an O vacancy in amorphous In-Ga-Sn-Zn oxide (In:Ga:Sn:Zn = 2:1:1:2) (Fermi level at the conduction band edge, relative to ½O2) was studied in HISS (remark: a learned potential made the glass; not checked against measurements), where its formation energy spread (1σ) over sites at charge +2 equals 0.82 eV.
Within HSE06 on r2SCAN geometries, an O atom (bonded to 3 In and 1 Zn; 3.43 Å from the defect) at two interstitial H from a split H2 (charge 0; as one H on metal and a hydroxyl; the metals nearest to either H are Zn at 1.7 Å, Zn at 2.0 Å, In at 2.5 Å, In at 2.6 Å and In at 2.6 Å) in amorphous In-Ga-Zn oxide (In:Ga:Zn = 5:1:3) (remark: such values missed their lab check; a learned potential made the glass) is found to have a ¹⁷O NMR quadrupolar coupling parameter C_Q of 1.95 MHz.
Within HSE06-D3(BJ)//r2SCAN+rVV10, the etch step (*C)2(*CH)CH + F2(g) → (*C)2CHF + *CHF (F2 breaking the C-C dimer bond) on diamond(100)-(2×1), with one H on each dimer atom (1.01 nm² cell) (remark: not checked against measurements) is found to have a reaction energy from the separated reactants to the product of -2.24 eV and an energy of reaction at the most stable site found, referenced to the separated reactants of -2.74 eV.
Within HSE06 ΔSCF on r2SCAN+rVV10 geometries, a surface Ga atom (bonded to H and 3 O; 0.1 Å above the adsorbate-free surface's top heavy atom) beside the adsorbed product of the step H2 → H* + H* (H2 dissociates at a bond to H) on bare (010) β-Ga2O3 (adsorbed at a surface density of 0.73 × 10¹⁴ per cm²) (remark: its lab check passed, but had no case like this; the surface is metastable, as it has a lower form; its calibration, in a metal, may not carry over; the product may have lower forms) is found to have a Ga 2p3/2 core ionization energy (relative to the vacuum level of the surface with no adsorbate, calibrated using one experimental peak) of 1123.23 eV.